zinc-blende BN, Mg–C complex (Mg<sub>B</sub>–C<sub>N</sub>), charge -1, spin 1/2, about C3v symmetry, nucleus: B with 1 C at 1.54 Å and 3 N at 1.57 to 1.58 Å, 1.54 Å from the atom with the most spin, mean of 3 alike by HSE06 (remark: in a test radical the isotropic part was over 25% off the all-electron value) -> isotropic ¹¹B hyperfine coupling constant -23.0 MHz, b(¹¹B) (A∥ = a + 2b) 2.95 MHz